HSE06 on r2SCAN geometries run on InGaZnO4 (amorphous, low density, 4.75 g/cm³), O atom (bonded to 1 In and 2 Zn at 1.86 to 2.00 Å), defect-free, quenched sample 6 (remark: such values missed their lab check; a learned potential made the glass) finished: ¹⁷O quadrupole coupling constant (C_Q) = 4.96 MHz